First-principles data

At the r2SCAN meta-GGA level, a complex of H in an interstitial position and an O self-interstitial (H_i–O_i) in α-quartz silica (space group P3221, No. 154) (net spin 1 μB at charge 0 and 0 μB at charge -1, in a metastable form at charge 0) (remark: one vibration describes it poorly; such values missed their lab check) shows a HR factor, q = 0, starting at the q = -1 geometry of 27, an effective phonon energy at charge 0, 0/-1 configuration coordinate of 37 meV, a HR factor, q = -1, starting at the q = 0 geometry of 48, an effective phonon energy at charge -1, 0/-1 configuration coordinate of 40 meV and a PL FWHM (0 K, electron capture, initial charge 0) of 0.51 eV.
At the DD-r2SCAN level, a Hf vacancy (V_Hf) in baddeleyite-type hafnium oxide (net spin 0 μB at charge -2 and 1 μB at charge -3, in a metastable form at charge -3) (remark: one charge is never the lowest (negative U); a lower electronic state was found; one vibration describes it poorly; such values missed their lab check) shows a HR factor, q = -2, starting at the q = -3 geometry of 43, an effective phonon energy at charge -2, -2/-3 configuration coordinate of 70 meV, a HR factor, q = -3, starting at the q = -2 geometry of 130 and an effective phonon energy at charge -3, -2/-3 configuration coordinate of 33 meV.
According to DD-r2SCAN, a vacancy of Si in β-Si3N4 (space group P63/m) (net spin 0 μB at charge -2 and 1 μB at charge -3) (remark: a lower electronic state was found; one vibration describes it poorly; such values missed their lab check) has a HR factor, q = -2, starting at the q = -3 geometry of 25, an effective phonon energy at charge -2, -2/-3 configuration coordinate of 92 meV, a HR factor, q = -3, starting at the q = -2 geometry of 91 and an effective phonon energy at charge -3, -2/-3 configuration coordinate of 36 meV.
According to DD-r2SCAN, F in an interstitial position (F_i) in InGaZnO4 (IGZO) (space group P2/m, No. 10) (with its cations ordered, net spin 1 μB at charge 0 and 0 μB at charge -1) (remark: one vibration describes it poorly; such values missed their lab check) has a HR factor, q = 0, starting at the q = -1 geometry of 47, an effective phonon energy at charge 0, 0/-1 configuration coordinate of 21 meV, a HR factor, q = -1, starting at the q = 0 geometry of 66 and an effective phonon energy at charge -1, 0/-1 configuration coordinate of 27 meV.